{"compound": "α-GeTe", "system": "C_Ge, on 1 of 27 sublattice sites", "method": "HSE06", "calculated largest E_g near the Fermi energy [eV]": 0.734, "calculated energy separation between the highest filled and lowest empty states [eV]": 0.734, "experiment": "undoped GeTe (R3m): optical gap 0.5 eV"}
{"compound": "Rh8W", "system": "slab cut parallel to the (110) plane, ~11 Å thick ({100} of the parent cubic lattice), outermost Rh replaced by Pt", "method": "LDA", "work function [eV]": 5.62}
{"compound": "AgPtMo6", "space_group": "Pm-3", "system": "V_Pt^0, 32 atoms per supercell", "method": "r2SCAN", "density of states N(E) averaged over approximately E_F ± 0.4 eV [states/eV per atom]": 0.863}
{"compound": "Sc6FeZn5", "space_group": "C2/m", "system": "Lu substituting for Sc (next to 1 Fe, 6 Sc and 7 Zn), 1 in 12", "method": "PBEsol", "density of states N(E) averaged over approximately E_F ± 0.4 eV [states/eV per atom]": 0.696}
{"compound": "Ga2ZnPo3Te", "space_group": "Cm", "method": "r2SCAN", "remark": "doubtful: the gap is so narrow that the bands may be inverted", "electron band mass [m₀]": 0.04}
{"compound": "Tl2ZrF6", "space_group": "P-3m1", "system": "(10-10) surface, 15.8 Å film", "method": "HSE06", "E_surf [J/m²]": 0.10}
{"compound": "ordered Mg0.25Hg0.5Zn0.25Te (11-20) surface", "space_group": "R3m", "system": "d_slab = 4.5 Å", "method": "PBEsol", "CBM depth below vacuum [eV]": 3.45}
{"compound": "Mg3Se2Te (010) surface", "space_group": "Cc", "system": "d_slab = 19.4 Å", "method": "HSE06", "E_surf [J/m²]": 0.40}
{"compound": "LaAg2Al3", "space_group": "P6/mmm", "system": "neutral Al-on-Ag antisite, 36-atom cell", "method": "HSE06", "density of states N(E) averaged over approximately E_F ± 0.4 eV [states/eV per atom]": 0.277}
{"compound": "CuCo4Ti", "space_group": "F-43m", "method": "PBEsol", "lattice parameter a [angstrom]": 6.505}
{"compound": "BiAg2F8", "space_group": "C2/m", "method": "rev-vdW-DF2", "lattice parameter a [angstrom]": 9.442, "b-axis lattice constant [angstrom]": 7.283, "length of lattice vector c [angstrom]": 5.091, "mass density [g/cm^3]": 5.584, "mean NN distance [angstrom]": 2.052, "lattice angle β of the conventional cell [°]": 101.6}
{"compound": "ordered Hg0.25Zn0.75Se0.75Te0.25", "space_group": "P3m1", "system": "Bi_Te, on 1 of 4 sublattice sites", "method": "vdW-DF2", "remark": "doubtful: the moment doesn't fit the electron count, so bands are partly filled on this k-mesh", "total spin magnetic moment of the cell [μB]": 0.678, "largest local magnetic moment (spin contribution) [μB]": 0.122}